Computed values

Crystal & Symmetry & Functional & Debye temperature from elastic constants [K] \\
\hline
MoNi3 & P63/mmc & MACE-MPA-0 (machine-learned potential) & 443.9 \\
Ba2PdSe & R-3m & DFT (PBEsol) & 182.9 \\
monoclinic ZnSnSSe & P2/m, no. 10 & DFT (PBEsol) & 247.1 \\
tetragonal LiSrAs & P4/nmm, no. 129 & DFT (PBEsol) & 316.6 \\
tetragonal CaGeTe2 & P4/mmm, no. 123 & DFT-LDA & 257.4 \\
tetragonal NaK2Br3 & I4/mmm, no. 139 & DFT (PBEsol) & 181.6 \\
orthorhombic ScNi4Pb & Cmmm, no. 65 & DFT (PBEsol) & 340.0 \\
rhombohedral In2BiTe & R-3m, no. 166 & HSE06 hybrid DFT & 165.5 \\